| formula | case | method | remark | s contribution to the local spin moment in the PAW sphere [electrons] | on-site p spin magnetisation within the PAW radius [electrons] |
|---|---|---|---|---|---|
| amorphous InGaZnO4 (cooled at 3 K/ps) | O atom (neighbours Ga at 1.87 Å (which has 3 O), Ga at 1.94 Å (3 O), Zn at 2.21 Å (4 O), In at 2.34 Å (5 O); 2.79 Å from the defect) at an O vacancy holding one H (charge 0; as H on metal; the missing O was bonded to 1 In and 2 Ga; nearest metals Ga at 1.8 Å, Ga at 2.2 Å, In at 2.4 Å, In at 3.2 Å and In at 3.7 Å) | HSE06 on r2SCAN geometries | a learned potential made the glass; it may ionize in a larger cell; this form is never the stable one in HSE06 | 0.008 | 0.041 |